Computed values

We ran RPBE//r2SCAN+rVV10 on the removal of one surface atom as HfF4(g) on initially clean amorphous HfO<sub>2</sub> with 10.0 O atoms per nm² each replaced by 2 F (A = 1.20 nm² per surface cell) (remark: not checked against measurements; a rebuilt layer, which a real surface needn't reach; an upper bound; one patch of a glass that a learned potential made; the slab may be too thin) and found that its removal energy (at the easiest site found, with any ligands taken from the surface) is -0.15 eV. When the removal of one surface atom as Al(g) on Al(110) surface carrying 1.1 adsorbed oxygen atoms per nm², with no termination before adsorption (A = 0.90 nm² per surface cell) is calculated with rev-vdW-DF2//r2SCAN+rVV10 (remark: not checked against measurements; an upper bound), the removal energy (at the easiest site found, with any ligands taken from the surface) is 3.68 eV.